## dissociation of adsorbed MoOCl4 into adsorbed MoOCl3 and Cl on Mo/N-terminated β-Mo2N(001)
harmonic transition-state theory on rev-vdW-DF2 results
remark: this method missed its lab check on barriers; it probably has a faster way to split
log10 of the forward rate constant in s⁻¹ (200 °C): 11.6
log10 of the forward rate constant in s⁻¹ (300 °C): 11.8
log10 of the forward rate constant in s⁻¹ (400 °C): 12.0
log10 of the backward rate constant in s⁻¹ (300 °C, per site at unit coverages): 3.1
log10 of the reaction probability per collision from the gas (300 °C): 0.0

## bare W(110), reaction SiMe3(NHSiMe3) → C6H18NSi2* + H* (by C-H scission; SiMe3(NHSiMe3) = hexamethyldisilazane), 1.13 nm² cell
optB88-vdW//r2SCAN+rVV10 results
remark: not checked against measurements
reaction energy (from the separated reactants to the adsorbed products): -1.96 eV

## gaseous Ni(O)H⁻, triplet, anion of: hydridooxonickel
ωB97X-D3(BJ) results
zero-point energy: 0.190 eV

## tetragonal TiBaO3, oxygen-site arsenic (AsO), Wyckoff 1b site, 2-fold coordinated by Ti, mean neighbour distance 2.05 Å
G₀W₀@r2SCAN + r2SCAN relaxation energies results
remark: the perfect host is probably unstable at 0 K; an unsure finite-size correction; the host's gap is unsure; not converged with the cell's size; not checked against measurements
transition level above valence band (+5/+3): 1.44 eV

## N(CH3)2 ligand loss, Al(N(CH3)2)F2* → AlF2* + N(CH3)2*, on the Al/Rh-terminated (110) face of RhAl
RPBE//rev-vdW-DF2 results
remark: this method puts whole depositions too far uphill
reaction energy (each species adsorbed separately): 0.46 eV

## perovskite-phase BaZrO3, (001) film, -2% epitaxial strain, I4/mcm structure, pseudocubic cell with a ≤ b
PBEsol on r2SCAN+rVV10 geometries results
remark: this method missed its lab check
optical permittivity along a: 4.94
optical permittivity along b: 4.94
optical permittivity along c: 4.97

## the gas-phase dissociative electron attachment e⁻ + MoCl3(NEt2) → MoCl2(NEt2) + Cl⁻
ωB97M-V//ωB97X-D3(BJ) results
remark: not checked against measurements
thermochemical threshold energy at 0 K: -0.22 eV

## thermal ALD of MoSi2 on Si-terminated hexagonal MoSi2(10-11) from MoF5, then SiH3Cl, doses: 10 Pa for 2 s then 100 Pa for 10 s, with 5 s purges
a mean-field microkinetic model on optB88-vdW//rev-vdW-DF2 (worse than guessing on published processes) results
remark: this model missed its lab check; some by-products' volatility is assumed; saturation is unsure, as dense layers rebuild the surface; self-limited growth, off the film's composition; the amount may depend on the film's assumed reach
net Mo growth per cycle (300 °C): 2.6 atoms/nm²
net Si growth per cycle (300 °C): 1.2 atoms/nm²

## initially bare rutile TiO2(110), after adsorbing 5.2 HBr per nm², removal of one surface atom as TiBr4(g), 1.15 nm² cell
r2SCAN+rVV10 results
remark: not checked against measurements; an upper bound; sensitive to the slab's thickness
removal energy (at the easiest site found, with any ligands taken from the surface): 2.46 eV

## dissociation of adsorbed CHNH2 into CNH2* and H* on Si-terminated Mo3Si(110)
rev-vdW-DF2 results
remark: this method missed its lab check
activation barrier from the adsorbed reactant: 1.00 eV

## amorphous indium gallium zinc oxide with an atomic ratio of In:Ga:Zn = 2:1:1, O atom (neighbours In at 2.06 Å (which has 5 O), In at 2.10 Å (5 O), In at 2.13 Å (6 O); 2.87 Å from the defect) at an O vacancy holding one H (charge -1; as H on metal; the missing O was bonded to 3 In and 1 Ga; nearest metals In at 1.8 Å, In at 2.4 Å, Ga at 2.6 Å, In at 3.5 Å and In at 3.6 Å)
LAK ΔSCF on r2SCAN geometries results
remark: not checked against measurements; a learned potential made the glass; it may ionize in a larger cell; metals trap two of the electrons, and in HSE06 such forms are almost never as stable as charge +1; includes a lasting rearrangement of the glass; without the cell's charged background, about 0.2 eV higher per unit of positive charge
core-level O 1s binding-energy shift (relative to its element's mean in the defect-free film): -0.46 eV

## m-HfO2, iridium interstitial defect (Ir_i), total magnetic moment 0 μB for q = +1 and 1 μB for q = 0
hybrid DFT (HSE06) results
remark: one charge is never the lowest (negative U); the carrier changes its orbital on the way; the host also self-traps holes; such barriers missed their lab check, and real ones can be far lower
classical capture barrier from the configuration-coordinate curves (hole capture at charge 0): 2.34 eV

## alpha-quartz GeO2 (#152), complex of a germanium vacancy and a hydrogen interstitial defect (V_Ge–H_i), charge -1, atom: O with 1 H at 1.02 Å and 1 Ge at 1.72 Å, 1.0 Å from the defect
DFT (r2SCAN) results
Bader charge of O (ground state): -1.26 e
change in the Bader charge of O (from the perfect crystal): 0.00 e

## silanol-terminated SiO2 (α-cristobalite, (101) face) with 4.9 single ≡Si–OH sites per nm², C atom (bonded to H, 2 C and Mg; one of 7 alike) of intact adsorbed MgCp2, coverage 0.61 × 10¹⁴ cm⁻²
HSE06 ΔSCF on r2SCAN+rVV10 geometries results
remark: its lab check passed, but had no case like this; partly dissociated, with a bond stretched by over 18%
core-level C 1s binding energy (from the vacuum level of the adsorbate-free surface, calibrated to one measured line): 289.52 eV

## the aqueous cleavage of the Si-F bond of SiF3-F by NH3, 3 further explicit waters, etchant at 1 mol/L, associative path
r2SCAN-D4/SMD//B3LYP-D4 results
remark: this method missed its lab check; the change with temperature is unreliable
log10 of the Eyring rate per bond in s⁻¹ (80 °C, 1 mol/L of etchant): 1.8

## HCOOH* dissociation to HCOO* + H* on F/Mo(110) with 10.7 F atoms/nm², simulation cell of 1.12 nm² in the surface plane
harmonic transition-state theory on r2SCAN+rVV10//rev-vdW-DF2 results
remark: the same calculation in rev-vdW-DF2 missed its lab check on clean surfaces' barriers; the layer rearranges into a higher form than its reference, and a lower one may exist; the layer has a lower arrangement that the search missed; the barrier may be too high, as the path starts above the reactants' lowest state
log10 of the forward rate constant in s⁻¹ (200 °C): 5.0
log10 of the forward rate constant in s⁻¹ (300 °C): 6.6
log10 of the forward rate constant in s⁻¹ (400 °C): 7.7
log10 of the backward rate constant in s⁻¹ (300 °C, per site at unit coverages): -3.5

## gaseous Si(tBu)F2, name: (tert-butyl)difluorosilicon
ωB97X-D3(BJ) results
zero-point energy: 3.484 eV

## gas-phase reaction MoI5 → MoI4 + I
r2SCAN-D4//PBE0-D3(BJ) results
bond dissociation enthalpy at 298 K: 69.5 kJ/mol

## amorphous InGaZnO4 quenched at 270 K/ps, O atom (bonded to 2 In and 1 Ga; 3.89 Å from the defect) at an O vacancy (charge +2; the missing O was bonded to 3 In and 1 Zn; nearest metals In at 1.8 Å, Zn at 2.2 Å, In at 2.4 Å, In at 2.6 Å and Zn at 3.3 Å)
DFT (r2SCAN) results
remark: such values missed their lab check; a learned potential made the glass; includes a lasting rearrangement of the glass
quadrupole coupling C_Q of ¹⁷O: 5.99 MHz
field-gradient asymmetry η: 0.48

## defect complex of N_O and H near the interface of amorphous Al2O3 on amorphous InGaZn4O7, 6.4 angstroms inside the InGaZn4O7 (amorphous) from interface 1
hybrid DFT (HSE06) results
remark: one site in one model
net spin moment (charge state +2): 0.00 μB

## the gas-phase dissociation C2F3Cl⁻ → CFCl⁻ + CF2, parent molecule: chlorotrifluoroethylene
ωB97M-V//ωB97X-D3(BJ) results
remark: not checked against measurements
dissociation energy at 0 K: 2.64 eV

## gas-phase ion-pair dissociation e⁻ + BH(CO) → B(CO)⁺ + H⁻ + e⁻
CCSD(T)//ωB97X-D3(BJ) results
remark: not checked against measurements
thermochemical threshold energy at 0 K: 11.85 eV

## clean Si(001)-2×1 with a single Sn atom immediately beneath the site, reaction SiH4(g) → SiH3* + H* (dissociative adsorption) at the two atoms of one dimer (bare Si and bare Si), 2.36 nm² slab cell
transition-state theory on rev-vdW-DF2//r2SCAN+rVV10 results
remark: r2SCAN+rVV10 missed its lab check on barriers
log10 of the rate of crossing the barrier in s⁻¹ (from the gas at 1 Torr, per free site, 400 °C): 2.6
log10 of the rate of crossing the barrier in s⁻¹ (from the gas at 1 Torr, per free site, 600 °C): 2.7
log10 of the rate of crossing the barrier in s⁻¹ (from the gas at 1 Torr, per free site, 800 °C): 2.8
log10 of the rate of crossing the barrier in s⁻¹ (from the gas at 1 Torr, per free site, 1000 °C): 2.9
log10 of the rate constant of crossing the barrier in s⁻¹ (from the adsorbed state, 400 °C): 9.9
log10 of the rate constant of crossing the barrier in s⁻¹ (from the adsorbed state, 600 °C): 10.4

## fluorinated In2O3(111) surface of the bixbyite phase at a F coverage of 3.4 nm⁻², ligand transfer F* + SOCl2 → Cl* + SOFCl, which hands Cl to a top In atom (originally bonded to 3 O and 3 F), lateral cell area of 1.78 nm²
rev-vdW-DF2//r2SCAN+rVV10 results
remark: not checked against measurements; the product has a lower form
reaction energy (from the separated reactants to the separated products): 1.07 eV
desorption energy of the gaseous product: 0.61 eV

## diamond (C), substitutional oxygen atom (OC), q = -2, defect density 1×10²⁰ cm⁻³, RTA at 300 K, without phonon-carrier scattering
r2SCAN + T-matrix and Boltzmann transport results
remark: this method missed its lab check on dopants that give free carriers
phonon frequency (below which 50% of the heat is carried): 5.4 THz
phonon mean free path (below which 50% of the heat is carried): 1900 nm

## interstitial H in amorphous In-Ga-Zn oxide (In:Ga:Zn = 1:2:1), charge -1, with H bonded to Zn at 1.68 Å, In at 1.98 Å, and 2.44 Å from the nearest O
DFT (r2SCAN) results
remark: a learned potential made the glass; this method's wavenumbers just missed their lab check
highest harmonic wavenumber of H: 1399 cm-1
Bader charge of H: -0.46 e

## deprotonation of [TiO(C2H4O2)(H2O)4]²⁺ in water to give [TiO(C2H3O2)(H2O)4]⁺ and H⁺, ligand, in any protonation state: acetate
DLPNO-CCSD(T)/CBS//B3LYP-D4 plus ωB97M-V/SMD solvation with no outer waters and a literature proton hydration energy results
remark: the same calculation in ωB97M-V/SMD missed its lab check; the method's mean absolute error on like measurements is 4.4 log units
pKa at 25 °C: -5.8

## an isolated pair of neutral Re and Pt atoms, lowest electronic state found, relative to the separate atoms
scalar-relativistic Hartree-Fock results
remark: not checked against measurements; lacks spin-orbit coupling, which matters here
interaction energy (1.8 Å apart): 7.465 eV
interaction energy (2 Å apart): 2.465 eV
interaction energy (2.2 Å apart): 0.506 eV

## an isolated pair of neutral W and Tl atoms, lowest electronic state found, relative to the separate atoms
scalar-relativistic ωB97M-V results
remark: not checked against measurements
interaction energy (0.45 Å apart): 7880.3 eV
interaction energy (0.5 Å apart): 5492.6 eV
interaction energy (0.6 Å apart): 2821.3 eV
interaction energy (0.7 Å apart): 1566.8 eV
interaction energy (0.8 Å apart): 909.6 eV
interaction energy (0.9 Å apart): 546.8 eV

## P42/nmc-phase ZrO2 with 6.25% Y and 3.12% Ti cation substitution, compensated by vacancies on 1.56% of the O sites, stress-free, Zr29Y2TiO63 SQS supercell, one configuration
HSE06 on r2SCAN+rVV10 geometries results
remark: the same calculation in r2SCAN+rVV10 missed its lab check
energy relative to the polar Pca21 phase: -7.5 meV per formula unit

## Li13Sn5 (P-3m1), r2SCAN structure
LAK + Boltzmann transport with a constant mean free path results
remark: the same calculation in r2SCAN missed its lab check; so anisotropic that a polycrystal's value can lie far from the mean
apparent carrier density from the size of the mean Hall coefficient at 295 K: 1.53 ×10²² cm⁻³
Hall mobility at 295 K per nm of mean free path: 1.60 cm²/(V s)

## clean Al(111), Mo atom (in Cl3MoO; bonded to O and 3 Cl, and to 3 Al of the surface) of the adsorbed product of the step MoOCl4 → MoOCl3* + Cl*, coverage 0.91 × 10¹⁴ cm⁻²
r2SCAN ΔSCF on r2SCAN+rVV10 geometries results
remark: not checked against measurements; the product may have lower forms; less sure for a transition metal in a compound
core-level Mo 3d5/2 binding-energy shift (relative to Mo bonded to O and 4 Cl in gaseous MoOCl4, after adding the adsorbate-free surface's work function): -7.23 eV
initial-state part of the Mo 3d5/2 shift (relative to Mo bonded to O and 4 Cl in gaseous MoOCl4, after adding the adsorbate-free surface's work function): -4.07 eV
final-state (screening) part of the Mo 3d5/2 shift (relative to Mo bonded to O and 4 Cl in gaseous MoOCl4, after adding the adsorbate-free surface's work function): -3.16 eV